DFT results

Calculations on one impact of a neutral 15 eV He atom on bare W(100) surface (incident along the normal, on a line that passes 0.53 Å from W at the top and 1.73 Å from W 1.5 Å below the top, slab at 0 K) with r2SCAN molecular dynamics (remark: not checked against measurements; one trajectory, not a mean) yield an exit angle of the scattered He from the surface normal of 56 deg and a scattering angle of reflected He relative to the incident direction of 124 deg.